Simulation summary

Calculations on rock-salt SiC (Fm-3m, #225) with r2SCAN+D4 (remark: doubtful: it includes the strain energy of another functional's geometry) yield an energy per atom referenced to the P3m1 structure of 811.5 meV/atom.